Computed values

At the PBEsol level, orthorhombic CoMo₅Fe (space group Amm2, #38) (remark: doubtful: the cell and its end members may not have kept one structure) shows an energy of mixing from Fe6Co and Mo6Co in the I4/mmm structure of 96.16 meV/atom.

At the SOGGA level, the V_Ir⁰ defect in rhombohedral Cu₃Ir₂Mo₃ (space group R32, #155) (calculated in a cell of 32 atoms) shows a density of states within about 0.4 eV of the Fermi level of 0.736 states/eV per atom.

According to HSE06, the (110) surface of B20 AlPd (d_slab = 6.9 Å) (remark: doubtful: it includes the strain energy of another functional's geometry) has a surface energy of 1.83 J/m2.

At the HSE06 level, the Hf_Ti defect (5-fold site) in monoclinic Ti₃SiO₈ (space group Cm, #8) (substituted fraction x = 1/9) shows a lattice constant a of 11.93 Å, a lattice constant b of 3.672 Å, a lattice constant c of 6.460 Å, a mean distance from the doped site to its 5 nearest neighbours of 2.003 Å and a change in volume per atom of 2.333 %.